Computed values

We ran PET-MAD-S 1.6 (machine-learned potential) on Hf3Ga5 in Pmmm, #47 and found that its E_form is -0.48 eV/atom.

When ZrMoS4 in Cm, #8 is calculated with rVV10, the E_form is -1.13 eV/atom.

When HfAu2Zn in Fm-3m, #225 is calculated with SCAN, the E_form is -0.58 eV/atom.

We ran r2SCAN+rVV10 on TiMn2Si in Fm-3m, #225 (remark: doubtful: it includes the strain energy of another functional's geometry) and found that its E_form is -0.45 eV/atom.